## the reaction Al(N(CH3)2)3* → Al(N(CH3)2)2* + N(CH3)2* on Al-terminated θ-CuAl2(001) precovered with 2.2 acac per nm², 1.83 nm² cell, acac: acetylacetonate
r2SCAN+rVV10//rev-vdW-DF2 results
remark: the same calculation in rev-vdW-DF2 missed its lab check on clean surfaces' barriers; the layer has a lower arrangement that the search missed; the surface itself rearranges; the layer rearranges into a higher form than its reference, and a lower one may exist
TS energy vs. gas-phase reactant: -0.04 eV
change in transition-state energy from the clean surface, with both energies relative to the gas: 1.79 eV

## reaction SiHCl3* → SiHCl2* + Cl* on Ni-terminated δ-Ni2Si(100) (axes b < a < c) precovered with 5.7 Cl per nm², 1.05 nm² cell
RPBE//rev-vdW-DF2 results
remark: the barrier may be too high, as the path starts above the reactants' lowest state
TS energy vs. gas-phase reactant: 1.43 eV
change in transition-state energy from the clean surface, with both energies relative to the gas: 1.75 eV

## the reaction Al(N(CH3)2)3* → Al(N(CH3)2)2* + N(CH3)2* on Al/Sc-terminated Al3Sc(111) precovered with 5.4 I per nm², 2.03 nm² cell
optB88-vdW//rev-vdW-DF2 results
remark: the same calculation in rev-vdW-DF2 missed its lab check on clean surfaces' barriers; any barrier to entering the layer is left out
TS energy vs. gas-phase reactant: -0.04 eV

## splitting of SiH3CH3* into CH3* and SiH3* on the silicon-terminated (111) face of CoSi2 already carrying 5.4 adsorbed cobalt atoms per square nanometer, 1.12 nm² cell
RPBE//rev-vdW-DF2 results
remark: only an estimate, as no saddle converged
TS energy vs. gas-phase reactant: -0.20 eV